Simulation summary

According to PET-OMAD-S (machine-learned potential), Te-site Br (Br_Te) in tetragonal Li2Cu2SeTe (space group P4mm, tetragonal) (1 out of 4) has a substitution energy E_sub of -0.01 eV.

According to DFT (PBE), Sn-site Sb (Sb_Sn) in hexagonal Ti6BSn2 (space group P-62m, hexagonal) (1 out of 6) has a substitution energy E_sub of -0.60 eV.

According to rev-vdW-DF2, Ta substituting for W in WMoSe2Te2 (space group P-6m2) (1 in 4) has a substitution energy E_sub of -1.02 eV.

At the RPBE level, N-site O (O_N) (site 2 of 4) in monoclinic Si2GeN4 (space group P21/m, monoclinic) (1 out of 16) (remark: doubtful: it includes the strain energy of another functional's geometry) shows a substitution energy E_sub of -0.02 eV.

According to DFT (r2SCAN), Sn-site Tl (Tl_Sn) in orthorhombic SnGe7 (space group Amm2, orthorhombic) (1 out of 4) has a substitution energy E_sub of 1.08 eV.

According to DFT-LDA, Hf-site Na (Na_Hf) in orthorhombic HfZrC (space group Pmn21, orthorhombic) (1 out of 8) has a substitution energy E_sub of 3.73 eV.

At the DFT (PBE) level, P substituting for O (next to 1 W) in WMoO6 (space group P4cc) (1 in 24) (remark: doubtful: it includes the strain energy of another functional's geometry) shows a substitution energy E_sub of 5.36 eV.

At the DFT (PBE) level, Rh-site Ir (Ir_Rh) in rhombohedral LiRhF6 (space group R-3, rhombohedral) (1 out of 4) (remark: doubtful: the run may have ended in a false, metastable or unconverged electronic or spin state) shows a substitution energy E_sub of -0.04 eV.

At the MACE-MPA-0 (machine-learned potential) level, Ge-site As (As_Ge) in 312 MAX phase Ti3C2Ge (1 out of 8) shows a substitution energy E_sub of -0.28 eV.

At the DFT (r2SCAN) level, Fe-site Mn (Mn_Fe) in L21 VFe2Al (1 out of 16) shows a substitution energy E_sub of 0.40 eV.

At the r²SCAN+SOC level, Zr-site Hf (Hf_Zr) in cubic Zr3TaC4 (space group Pm-3m, cubic) (1 out of 12) shows a substitution energy E_sub of -0.17 eV.

At the SevenNet-l3i5 (machine-learned potential) level, Pb-site In (In_Pb) in rhombohedral PbCdTe2 (space group R-3m, rhombohedral) (1 out of 7) shows a substitution energy E_sub of 0.26 eV.

According to DFT (PBE), P substituting for N (site 1 of 6) in InGa3Al2N6 (space group Cm) (1 in 12) has a substitution energy E_sub of 1.91 eV.

At the rev-vdW-DF2 level, Ta-site Mo (Mo_Ta) in cubic TaNbCo6 (space group Fm-3m, cubic) (1 out of 4) (remark: doubtful: it includes the strain energy of another functional's geometry) shows a substitution energy E_sub of 0.88 eV.

At the MACE-MPA-0 (machine-learned potential) level, C-site B (B_C) (next to 3 Ta and 3 Ti) in trigonal Ta2TiC3 (space group P-3m1, trigonal) (1 out of 12) shows a substitution energy E_sub of 0.49 eV.

According to DFT (PBE), Al-site Pb (Pb_Al) (site 2 of 2) in monoclinic ScAlN2 (space group C2/m, monoclinic) (1 out of 6) has a substitution energy E_sub of 6.15 eV.

According to DFT (PBEsol), C-site N (N_C) in rhombohedral Al2CS (space group R3m, rhombohedral) (ε_biaxial = -3.6%, strain plane (0001) in the ordered-cell basis, doping level 1/7) (remark: doubtful: it includes the strain energy of another functional's geometry) has a substitution energy E_sub of -2.37 eV.

At the PET-MAD-S 1.6 (machine-learned potential) level, W substituting for As in Cu3AsSe4 (space group I-42m) (1 in 4) shows a substitution energy E_sub of -0.22 eV.

At the DFT (PBE) level, N-site S (S_N) (site 2 of 4) in orthorhombic In5GaN6 (space group Pmm2, orthorhombic) (1 out of 12) shows a substitution energy E_sub of -0.26 eV.

At the DFT (PBEsol) level, P-site C (C_P) (site 2 of 5) in monoclinic Ga4Al4P5As3 (space group Cm, monoclinic) (1 out of 10) shows a substitution energy E_sub of 2.57 eV.

According to PET-MAD-S 1.6+D3(BJ) (machine-learned potential), Ga-site Cd (Cd_Ga) (site 3 of 4) in monoclinic InGaSe2 (space group Pm, monoclinic) (1 out of 8) has a substitution energy E_sub of 0.43 eV.

According to PET-OMat-S (machine-learned potential), Fe-site Zn (Zn_Fe) in trigonal FeCoNi (space group P3m1, trigonal) (1 out of 9) has a substitution energy E_sub of -0.08 eV.

According to PET-OMat-S (machine-learned potential), Mg-site Sb (Sb_Mg) in orthorhombic MgGaAlO4 (space group Imma, orthorhombic) (1 out of 4) has a substitution energy E_sub of 6.75 eV.

At the optB88-vdW level, Cr-site In (In_Cr) in trigonal Mo3CrN4 (space group P-3m1, trigonal) (1 out of 4) (remark: doubtful: it includes the strain energy of another functional's geometry) shows a substitution energy E_sub of 4.26 eV.

At the PET-OMAD-S (machine-learned potential) level, Al-site Hg (Hg_Al) in monoclinic In2AlAs3 (space group Cm, monoclinic) (1 out of 5) shows a substitution energy E_sub of 1.42 eV.

At the r²SCAN+SOC level, W-site Sb (Sb_W) (site 2 of 2) in hexagonal WN (tungsten mononitride) (space group P63/mmc, hexagonal) (1 out of 16) (remark: doubtful: it includes the strain energy of another functional's geometry) shows a substitution energy E_sub of 3.82 eV.

At the DFT (PBE) level, N-site C (C_N) (next to 3 Ge) in rhombohedral Hf3Ge3N8 (space group R3, rhombohedral) (1 out of 16) shows a substitution energy E_sub of 1.82 eV.

According to optB88-vdW, Mg substituting for In in InGaTe2 (space group R-3m) (1 in 7) (remark: doubtful: it includes the strain energy of another functional's geometry) has a substitution energy E_sub of -0.70 eV.

At the DFT-LDA level, As-site Hf (Hf_As) (next to 3 Se and 3 Te) in triclinic As3SbSe3Te3 (space group P1, triclinic) (1 out of 9) (remark: doubtful: it includes the strain energy of another functional's geometry) shows a substitution energy E_sub of -2.44 eV.

At the DFT (PBEsol) level, B substituting for C in Lu6ZnSnC2 (space group P4/mmm) (1 in 6) (remark: doubtful) shows a substitution energy E_sub of 1.53 eV.

At the DFT (PBEsol) level, Ge-site As (As_Ge) (site 2 of 2) in G-phase Hf6Ni16Ge7 (1 out of 7) shows a substitution energy E_sub of 0.04 eV.

At the PET-MAD-S 1.6 (machine-learned potential) level, Ga-site Sn (Sn_Ga) (site 2 of 3) in monoclinic Ga3AsP2 (space group P21, monoclinic) (1 out of 12) shows a substitution energy E_sub of 1.09 eV.